Formula & Space group & Case & Theory & Remark & Electron affinity χ [eV] & expt. \\
\hline
S1 Se1 Sn1 & - & free-standing 2D crystal & DFT (PBEsol) & doubtful & 5.39 & - \\
As1 P1 Si1 Zn1(010) & Cc, #9 & 3.9-Å-thick slab & HSE06@PBE & - & 4.04 & - \\
ordered Ga$_{0.5}$Al$_{0.5}$N(11$\bar{2}$0) & P3m1, #156 & 9.5-Å-thick slab & DFT (r2SCAN) & - & 3.33 & - \\
BN & Fmm2 & sheet, 2 layers & rev-vdW-DF2 & - & 1.83 & BN (cubic, F-43m): electron affinity = -0.3 eV \\
P-gold(I) bromide & - & free-standing 2D crystal, N = 2 layers & r2SCAN+D3(BJ) & - & 3.45 & - \\
HgZn4Se4Te & Imm2 & (100) surface, 8.4 Å film & r2SCAN+D4 & - & 4.20 & - \\
Al1 Cl1 Cu1 N1(11$\bar{2}$0) & P3m1, #156 & 9.7-Å-thick slab & PBE+D3 & - & 3.61 & - \\
Pt1 S1 Se2 Si1 Te1 & Cm, #8 & free-standing 2D crystal, layer count 1 & PBE+D3(BJ) & doubtful & 5.02 & - \\
ordered Hf$_{0.5}$Zr$_{0.5}$O$_2$(010) & Pc, #7 & 15.2-Å-thick slab & HSE06@PBE & - & 3.02 & - \\
zinc-blende aluminum arsenide(110) & - & 4.0-Å-thick slab & DFT (PBEsol) & - & 3.81 & AlAs (F-43m): electron affinity = 3.5 eV (approximate value) \\
MgO & Fm-3m & (110) surface, 6.0 Å film & HSE06@PBE & - & 2.45 & MgO (Fm-3m): electron affinity = 0.85 eV \\
As2 B1 Ga2 Sb1(11$\bar{2}$0) & P3m1, #156 & 9.7-Å-thick slab & DFT (LDA) & - & 4.45 & - \\
zinc-blende Si$_{0.5}$Ge$_{0.5}$(110) & - & film thickness: 15.7 Å, termination: H & DFT (PBEsol) & - & 3.64 & - \\
ordered Sn$_{0.5}$Si$_{0.5}$O$_2$(100) & Pmn2$_1$, #31 & 4.4-Å-thick slab & TPSS & - & 6.70 & - \\
Ba2 Cl1 P1(11$\bar{2}$0) & R$\bar{3}$m, #166 & 6.9-Å-thick slab & DFT (PBE) & - & 2.32 & - \\
monoclinic KO$_3$Cl(010) & - & 11.2-Å-thick slab & DFT (r2SCAN) & - & 1.28 & - \\
beta-Si3N4 & P63/m & (0001) surface, 7.3 Å film & DFT (r2SCAN) & - & 3.55 & Si3N4 (amorphous): electron affinity = 2 eV \\
chalcopyrite LiGaTe2 & I-42d & (110) surface, 6.8 Å film & DFT (PBE) & - & 3.76 & - \\
GaBSb2 & R3m & (11-20) surface, 8.1 Å film & DFT (PBE) & - & 4.31 & - \\
ordered Mg$_{0.25}$Zn$_{0.75}$S$_{0.75}$Se$_{0.25}$(11$\bar{2}$0) & R3m, #160 & 3.9-Å-thick slab & DFT (PBE) & - & 3.24 & - \\
cuprous aluminate(100) & Pna2$_1$, #33 & 10.4-Å-thick slab & DFT (PBEsol) & - & 4.07 & - \\
SnPtS2Se2 & Pm & sheet, 3 layers & hybrid DFT (HSE06) & doubtful & 5.24 & - \\
In1 O3 Sc1(11$\bar{2}$0) & R3c, #161 & 10.9-Å-thick slab & DFT (PBEsol) & - & 4.70 & - \\
zirconium silicate & - & thin film exposing the (001) face, ≈8 Å thick, O → S substitution at the outermost O sites & DFT (PBE) & - & 4.69 & - \\
GeSe2 & Fdd2 & (010) surface, 21.3 Å film & DFT (LDA) & - & 4.59 & - \\
Cl1 H1 Na2 & - & thin film exposing the (11$\bar{2}$0) face, thickness ≈ 7 Å, indexed as {110} in the underlying cubic cell, I substituted for the outermost Cl & HSEsol & - & 1.77 & - \\
Bi3 Sb1 Se1 Te5 & - & neutral vacancy on the tellurium sublattice (site 5 of 5) in a sheet, supercell of 20 atoms & DFT (PBEsol) & doubtful & 4.53 & - \\
chalcopyrite zinc tin phosphide(110) & - & 6.0-Å-thick slab & DFT (PBE) & - & 4.99 & ZnSnP2 (chalcopyrite, I-42d): electron affinity = 4.25 eV \\
As1 Ga1 In2 P2(010) & Imm2, #44 & 18.4-Å-thick slab & DFT (PBE) & - & 4.12 & - \\
InAs & Pa-3 & (001) surface, 11.1 Å film & DFT (PBE) & - & 4.37 & InAs (zinc blende, F-43m): electron affinity = 5.06 eV (single crystal) \\
ordered PbS$_{0.5}$Se$_{0.5}$(110) & P4/mmm, #123 & 9.0-Å-thick slab & HSE06@PBE & - & 3.47 & - \\
AgGaSeTe & P3m1 & (11-20) surface, 5.8 Å film & PBE+D3(BJ) & - & 4.29 & - \\